Computed values

h-BN, nitrogen-on-boron antisite defect, at the measured lattice, charge +1, spin 1/2, about D3h symmetry, nucleus: N with 1 N at 1.38 Å and 2 B at 1.48 Å, 1.38 Å from the atom with the most spin, mean of 3 alike by HSE => ¹⁴N isotropic hyperfine coupling constant 1.43 MHz, ¹⁴N anisotropic hyperfine constant b (A∥ = a + 2b) 6.89 MHz, ¹⁴N NQCC 5.52 MHz, quadrupole asymmetry parameter 0.25, net spin within the atom's Voronoi cell 0.110 electrons, site-projected net spin of s character (PAW sphere) 0.002 electrons
gas-phase reaction Ca(dmap)2 + H2O → Ca(OH)(dmap) + Hdmap, dmap: 1-dimethylamino-2-propoxo by PBE0-D3(BJ) (remark: not checked against measurements) => molar reaction entropy Δ_rS_m at 298 K and 1 bar 49 J/(mol K)
INT2 for Si–Ge cleavage by HF in the SiGe cluster model Si(GeH3)(OH)2-GeH3 in aqueous solution, 6 further explicit waters, etchant at 1 mol/L, associative path; at this point: with the bond broken and a new group on the center by B3LYP-D4/C-PCM => interatomic distance r(Si-Ge) for the bond to the departing group 4.100 Å, new Si–F bond length 1.620 Å, angle between the newly formed bond and the leaving-group bond 152 deg
splitting of a free MgCl(NiPr2) molecule into neutral Mg(NiPr2) and Cl fragments by r2SCAN-D4//ωB97X-D3(BJ) (remark: not checked against measurements) => bond cleavage energy at 0 K 4.87 eV
Ir(111) (clean surface), ordered monolayer of the alcohol C8H18O (R-OH → RO* + ½ H2, R = octyl), packing density 3.93 molecules/nm², 1 per supercell by r2SCAN+rVV10 on rev-vdW-DF2 geometries (remark: not checked against measurements; a thicker slab probably binds a little more strongly) => monolayer formation energy per molecule from the uncoated substrate and the vapor (negative values favorable) -0.71 eV
isolated Mo atom dissolved in sp²-bonded a-BN, averaged over the lowest-energy site in each cell by HSE06 on r2SCAN geometries (remark: not checked against measurements; the glass is a bond-switching model; the guest binds to a flaw of the glass in some cells; inside a band) => ε(2+/3+) − E_v -0.69 eV
beta-Si3N4 (space group P63/m, No. 176), defect pair of magnesium incorporated on the silicon sublattice and hafnium incorporated on the silicon sublattice, charge -2, atom: Mg with 4 N at 1.92 to 1.98 Å, part of the defect by r²SCAN => net Bader charge on Mg in the ground state 1.60 e
the reaction Al(CH3)* → Al* + CH3* on Al-terminated Al3Ti(110) precovered with 5.7 Al(CH3) per nm², 1.4 nm² cell by optB88-vdW//rev-vdW-DF2 (remark: this method puts whole depositions too far uphill; the layer rearranges into a lower form than its reference; the layer has a lower arrangement that the search missed; the search may have missed a lower arrangement of the layer) => ΔE_r (each adsorbed species calculated separately) -0.01 eV
interstitial Si near the interface of HfO2/SiO2 on Si(001), 2.5 Å into the amorphous HfO2 from interface 2, the first interface of SiO2 with HfO2, bonded to 1 Hf + 3 O at charge +2, bonded to 1 Hf + 3 O at charge 0 by TASK (remark: one site in one model; one charge is only metastable; includes a wider rearrangement of the stack; not converged with the cell's size; the same calculation in HSE06 missed its lab check) => thermodynamic transition level ε(+2/+1) relative to the Si valence band maximum 1.20 eV
(101) surface of α-cristobalite SiO2 with a single-silanol density of 4.9 nm⁻², C atom (in C13H17O4Zr; bonded to H, 2 C and Zr; C-C 1.49 to 1.53 Å, C-Zr 2.30 Å) of the adsorbed product of the step O-Zr(MeCp)2(OMe)* + O3 → O-Zr(MeCp)(OMe)(MeCpO3)* (earlier: Zr(MeCp)2Me(OMe) binds at O-H and loses Me as CH4), adsorbed at a surface density of 0.61 × 10¹⁴ per cm² by r2SCAN on r2SCAN+rVV10 geometries (remark: the product may have lower forms) => C Bader charge (ground state) -0.33 e, atoms-in-molecules (AIM) charge on C with the core vacancy present and its charge counted -1.18 e, Bader electrons gained by the adsorbate upon core-hole creation (overestimates the charge transfer) 0.09
amorphous Ga2O3, O atom (bonded to 3 Ga at 1.83 to 2.16 Å), defect-free, quenched sample 6 by HSE06 on r2SCAN geometries (remark: such values missed their lab check; a learned potential made the glass) => ¹⁷O quadrupole coupling constant (C_Q) 4.61 MHz
Al3O3N with an amorphous structure, one triplet O2 molecule, most stable location in one simulation box, center-to-nearest-atom distance in undisturbed glass: 2.15 Å, shortest contact: O···Al 1.95 Å by PBE0-D3(BJ) on r2SCAN+rVV10 geometries (remark: not checked against measurements; a learned potential made the glass; bonds of the glass change; the search can miss sites where the gas takes an electron or reacts; the gas is partly an ion, which semilocal DFT favours; some of the gas's spin passes to the glass) => ΔE_sol (free gas → dissolved state, negative if exothermic) 1.40 eV